First-principles data

PBEsol predicts that the Zr-Ga compound Zr2Ga3 (Fdd2, No. 43) has a magnetic moment of 0.00 μB/atom. r2SCAN predicts that Ta4MoMn (P4/mmm) has a magnetic moment of 0.00 μB/atom. r2SCAN+U+rVV10 gives WMo2O6 (tungsten molybdenum oxide) (P42/mnm, No. 136) a magnetic moment of 0.00 μB/atom. HSE06+D3 predicts that scheelite SrWO4 (I41/a) has a magnetic moment of 0.00 μB/atom. r2SCAN predicts that HgZn2Se3 (mercury zinc selenide) (Imm2, No. 44) has a magnetic moment of 0.00 μB/atom. r2SCAN predicts that ThCr2B6 (thorium chromium boride) (Immm, No. 71) has a magnetic moment of 0.00 μB/atom. r2SCAN+U gives Ni2V2O7 (nickel vanadium oxide) (P21/c, No. 14) (remark: the magnetic order is undecided) a magnetic moment of 0.00 μB/atom. r2SCAN gives TaNi9Sb2 (tantalum nickel antimonide) (Pmmn, No. 59) a magnetic moment of 0.00 μB/atom. PBEsol gives GaZr6N4 (Cmcm) a magnetic moment of 0.00 μB/atom. r2SCAN gives Si2Te (Cmcm) a magnetic moment of 0.00 μB/atom. r2SCAN gives NbMnSi (niobium manganese silicide) (P-62m, No. 189) a magnetic moment of 0.00 μB/atom. r2SCAN+rVV10 gives ScRu2 (P63/mmc) a magnetic moment of 0.00 μB/atom. r2SCAN+rVV10 gives AgBi4Te7 (silver bismuth telluride) (P-3m1, No. 164) a magnetic moment of 0.00 μB/atom. r2SCAN+rVV10 gives PtIn31Te16Se32 (Cm) (remark: the magnetic order is undecided) a magnetic moment of 0.01 μB/atom. r2SCAN gives the Ag-Au-Sn compound AgAu4Sn (C2/m, No. 12) a magnetic moment of 0.00 μB/atom. r2SCAN gives the Zr-Co-Cu-Sn compound Zr2CoCuSn2 (P-4m2, No. 115) a magnetic moment of 0.00 μB/atom. r2SCAN+rVV10 gives Mg2HgCdS4 (magnesium mercury cadmium sulfide) (P-4m2, No. 115) a magnetic moment of 0.00 μB/atom. HSE06 predicts that Ca3MoO6 (calcium molybdenum oxide) (P21/c, No. 14) has a magnetic moment of 0.00 μB/atom. r2SCAN predicts that Li5AlSi2O8 (P21, No. 4) has a magnetic moment of 0.00 μB/atom. r2SCAN gives Na2Pt3Sb (sodium platinum antimonide) (R-3m, No. 166) a magnetic moment of 0.00 μB/atom. r2SCAN+D4 predicts that 1T-TaS2 (P-3m1) has a magnetic moment of 0.00 μB/atom. r2SCAN gives KTaWO6 (Ima2) a magnetic moment of 0.00 μB/atom. r2SCAN+rVV10 predicts that rock-salt CrN has a magnetic moment of 0.00 μB/atom. r2SCANh gives Be8Sn7SiAs16 (I-4, No. 82) a magnetic moment of 0.00 μB/atom. r2SCANh gives Ag16BiAl15Se8S24 (P1, No. 1) a magnetic moment of 0.00 μB/atom. r2SCAN+rVV10 predicts that cryolite-type Na3CrF6 (remark: the magnetic order is undecided) has a magnetic moment of 0.30 μB/atom. r2SCAN+U gives Ba7YbW16O48 (barium ytterbium tungsten oxide) (Cm, No. 8) a magnetic moment of 0.00 μB/atom. r2SCAN predicts that tetragonal Mo2B (I4/mcm, No. 140) has a magnetic moment of 0.00 μB/atom. r2SCAN predicts that CuAu-type CuInSe2 has a magnetic moment of 0.00 μB/atom. r2SCAN+rVV10 gives the Ni-Pt-Sn compound Ni2PtSn4 (R-3m, No. 166) a magnetic moment of 0.00 μB/atom. LDA gives Sc2CoCuSn2 (Pmc21) a magnetic moment of 0.00 μB/atom. r2SCAN gives TmRuP (P-62m) (remark: 4f moments left out) a magnetic moment of 0.00 μB/atom.